Formula  Space group  Case  Functional  Remark  Result
hexagonal Co13Rh3  P-6m2, #187  Cu dopant on a Rh site (Cu_{Rh}) (site 1 of 2), site fraction 1/9  r2SCAN+rVV10  doubtful: it includes the strain energy of another functional's geometry  ΔE_sub 0.55 eV
CaI6Sr2  -  Te dopant on an I site (Te_{I}) (next to 2 Ca and 1 Sr) in a sheet, site fraction 1/18  PBEsol  -  ionization potential (IP) 5.95 eV
monoclinic Hf2N4ScZr  P2/m, #10  neutral missing Hf atom (v_{Hf}) (site 1 of 2), 32-site supercell  HSE06  -  D(E) averaged from about 0.4 eV below to about 0.4 eV above EF 0.196 states/eV per atom
V11Mo  Immm  -  PBEsol  -  volume 13.1 Å³/atom
BaPd5  P6/mmm  Sr substituting for Ba, 1 in 6  r2SCAN  -  D(E) averaged from about 0.4 eV below to about 0.4 eV above EF 0.826 states/eV per atom
tetragonal Al3Nb2Ru6Ti  I4/mmm, #139  neutral missing Ru atom (v_{Ru}) (next to 4 Al and 4 Nb), vs. pure elements, 24 atoms/cell  GAM  doubtful: it includes the strain energy of another functional's geometry  formation enthalpy 3.69 eV
In7P3As4  R3m  neutral In vacancy (site 2 of 7), 42-atom cell, from the pure elements  r2SCAN+D3(BJ)  doubtful: it includes the strain energy of another functional's geometry  formation enthalpy 4.14 eV
tetragonal RhRuSi2Sr2  P-4m2, #115  neutral missing Si atom (v_{Si}), 24-site supercell  r2SCAN  -  D(E) averaged from about 0.4 eV below to about 0.4 eV above EF 0.494 states/eV per atom
tetragonal Hf2N2NbTa  P4mm, #99  -  SG4  -  volume 13.8 Å³/atom
fcc Rh  -  (001) face, 13.2 Å thick film  CHGNet 0.3.0 (machine-learned potential)  -  γ_surf 1.78 J m⁻²
monoclinic MgTe3Zn2  P21, #4  Al dopant on a Mg site (Al_{Mg}), site fraction 1/4  r2SCAN  -  a 6.274 Å; cell parameter along the b axis 6.271 Å; c-axis lattice parameter 9.747 Å; mean dopant–neighbour distance over the 4 closest atoms 2.702 Å; change in average atomic volume 0.005 %
tetragonal CaCu2GeS4  I-42m, #121  -  PBEsol  -  minimum optical phonon frequency ω_min at the Γ point (imaginary modes negative) 54.98 cm⁻¹
monoclinic Ge4HfTi  C2/m, #12  (110) face, 8.9 Å thick film  HSEsol  -  calculated band gap Eg 0.00 eV
MoNi5  F-43m  -  HISS  -  D(E) averaged from about 0.4 eV below to about 0.4 eV above EF 0.580 states/eV per atom
cubic BaMg4Sr  F-43m, #216  neutral Ba interstitial (Ba_{i}), vs. pure elements, 24 atoms/cell  r2SCAN  -  formation enthalpy 2.35 eV
tetragonal Ga4In4Mg  I4/mmm, #139  -  TASK  -  D(E) averaged from about 0.4 eV below to about 0.4 eV above EF 0.359 states/eV per atom